DFT results

| Crystal | Space group | System | Functional | Remark | Formation energy E_f [eV] |
|---|---|---|---|---|---|
| Li3Al2GaO6 | C2/m, No. 12 | neutral Li vacancy (V_Li) (site 1 of 2), 48-atom cell, from the pure elements | DFT-r2SCAN | - | 5.36 |
| MgZn5O6 | P3m1 | neutral O vacancy (site 2 of 6), 36-atom cell, from the pure elements | MACE-MPA-0+D3(BJ) (machine-learned potential) | - | 4.32 |
| HfC | I4/mmm, No. 139 | neutral Hf vacancy (V_Hf), under -0.8% of biaxial strain in the (001) plane, 32-atom cell, C-rich | DFT-PBE | - | 6.98 |
| CrNbC2 | R-3m, No. 166 | neutral C vacancy (V_C), 28-atom cell, from the pure elements | DFT-PBEsol | doubtful: it includes the strain energy of another functional's geometry | -0.44 |
| WMo3Se2Te6 | - | neutral W antisite on the Te site (W_Te) (site 5 of 6) in a sheet, 24-atom cell, from the pure elements | DFT-r2SCAN | doubtful: it includes the strain energy of another functional's geometry | 4.23 |
| Mo4SSe4Te3 | P3m1, No. 156 | neutral Se antisite on the Te site (Se_Te) (site 1 of 3), 48-atom cell, from the pure elements | r2SCAN+D3(BJ) | - | -0.81 |
| dhcp Pd | - | neutral C interstitial (C_i), 36-atom cell, from the pure elements | DFT-r2SCAN | - | 0.35 |
| Ti4CN3 | P4/mmm, No. 123 | neutral N antisite on the C site (N_C), 32-atom cell, from the pure elements | DFT-PBE | doubtful: it includes the strain energy of another functional's geometry | -1.77 |
| Mg2CdZn3S6 | P3m1, No. 156 | neutral Mg antisite on the Zn site (Mg_Zn) (site 1 of 3), 36-atom cell, from the pure elements | SCAN | doubtful: it includes the strain energy of another functional's geometry | -1.41 |
| Cu2TlTe2 | I4/mmm, No. 139 | neutral Cu vacancy (V_Cu), 25-atom cell, from the pure elements | DFT-PBEsol | - | 0.45 |
| Pb3Ti2SnO9 | Pm | neutral Pb vacancy (site 3 of 3), 30-atom cell, from the pure elements | DFT-PBEsol | doubtful: it includes the strain energy of another functional's geometry | 3.96 |
| Ti3MoAl8 | Imm2, No. 44 | neutral Ti antisite on the Al site (Ti_Al) (site 1 of 8), 24-atom cell, from the pure elements | vdW-DF-cx | doubtful: it includes the strain energy of another functional's geometry | 0.01 |
| Co4GeSi3 | R3, No. 146 | neutral Ge antisite on the Co site (Ge_Co) (next to 6 Co, 1 Ge and 6 Si), 32-atom cell, from the pure elements | MACE-MPA-0 (machine-learned potential) | - | 3.66 |
| In2PAs | P-4m2 | neutral P vacancy, 32-atom cell, from the pure elements | DFT-PBEsol | - | 2.55 |
| La2Al2I | P63/mmc, No. 194 | neutral La vacancy (V_La), 30-atom cell, from the pure elements | SevenNet-l3i5 (machine-learned potential) | - | 1.97 |
| Hf3ZrO8 | Pmm2, No. 25 | neutral O vacancy (V_O) (site 4 of 6), 24-atom cell, from the pure elements | DFT-r2SCAN | doubtful: it includes the strain energy of another functional's geometry | 6.42 |
| Ga2Al2As3Sb | R3m, No. 160 | neutral Ga vacancy (V_Ga) (next to 4 As), 32-atom cell, from the pure elements | DFT-PBEsol | - | 2.77 |
| Al2Ga2AsPSb2 | Pm, No. 6 | neutral Sb vacancy (V_Sb) (site 2 of 2), 32-atom cell, from the pure elements | DFT-PBEsol | doubtful: it includes the strain energy of another functional's geometry | 2.29 |
| MnSbS3 | R-3 | neutral S-on-Sb antisite, 30-atom cell, from the pure elements | PET-OMat-S (machine-learned potential) | doubtful: it includes the strain energy of another functional's geometry | 1.11 |
| W2S3Se | P3m1, No. 156 | neutral H interstitial (H_i), 24-atom cell, from the pure elements | PET-OMat-S+D3(BJ) (machine-learned potential) | - | 0.55 |
| Si2GeSn | P3m1, No. 156 | neutral Si antisite on the Ge site (Si_Ge), 36-atom cell, from the pure elements | DFT-r2SCAN | doubtful: it includes the strain energy of another functional's geometry | 0.17 |
| Si4CGe3 | Amm2, No. 38 | neutral F interstitial (F_i), 32-atom cell, from the pure elements | DFT (LDA) | doubtful: it includes the strain energy of another functional's geometry | -3.84 |
| Ge3Si3N8 | R3, No. 146 | neutral Si self-interstitial (Si_i), 28-atom cell, from the pure elements | DFT-PBE | doubtful: it includes the strain energy of another functional's geometry | 6.78 |
| Ba3ZrSnO7 | I4mm, No. 107 | neutral Ba vacancy (V_Ba) (site 1 of 3), 24-atom cell, from the pure elements | DFT-r2SCAN | doubtful: it includes the strain energy of another functional's geometry | 9.29 |
| Ga3Al2PAs4 | Cm | neutral O interstitial, 30-atom cell, from the pure elements | DFT-PBEsol | doubtful: it relaxed to a cell whose proportions differ from the given one's by over 8% | -2.28 |
| LiMnAs | P4/nmm, No. 129 | neutral Mn antisite on the As site (Mn_As), 24-atom cell, from the pure elements | DFT-PBEsol | - | 4.74 |
| Ge2Sc2Te5 | P-3m1, No. 164 | neutral Te vacancy (V_Te) (next to 6 Ge), 36-atom cell, from the pure elements | PET-OMAD-S (machine-learned potential) | doubtful: it includes the strain energy of another functional's geometry | 2.31 |
| WCrTe4 | P-6m2, No. 187 | neutral W antisite on the Te site (W_Te) (next to 3 Cr), 24-atom cell, from the pure elements | rev-vdW-DF2 | - | 3.32 |
| zinc-blende SiGe | F-43m, No. 216 | neutral Ge vacancy (V_Ge), 32-atom cell, Ge-rich | PET-OMat-S (machine-learned potential) | - | 3.48 |
| GaIn3PAs3 | Amm2, No. 38 | neutral As self-interstitial (As_i), 32-atom cell, from the pure elements | SevenNet-l3i5 (machine-learned potential) | - | 1.99 |
| TiNb2TaC4 | P2/m, No. 10 | neutral Ti antisite on the Ta site (Ti_Ta), 32-atom cell, from the pure elements | optB86b-vdW | doubtful: it includes the strain energy of another functional's geometry | -0.61 |
| BiSbTe3 | - | neutral Te vacancy (V_Te) (next to 1 Bi and 2 Sb) in a sheet, 20-atom cell, from the pure elements | PET-OMat-S (machine-learned potential) | - | 1.39 |